DFT results

Compound & Case & Theory & Remark & Surface reaction barrier starting from the adsorbed state [eV] & TS energy relative to separated reactants [eV] \\
\hline
amorphous HfO2 slab terminated by 6.7 F per nm² & reaction F* + Hf(MeCp)2Me(OMe) → OMe* + Hf(MeCp)2MeF (Hf(MeCp)2Me(OMe) = methoxo(methyl)bis(methylcyclopentadienyl)hafnium), 1.19 nm² surface unit cell & HSE06-D3(BJ)//r2SCAN+rVV10 & r2SCAN+rVV10 missed its lab check on barriers; one patch of a glass that a learned potential made; the saddle may be that of another motion; the slab has a lower form & 1.01 & -1.19 \\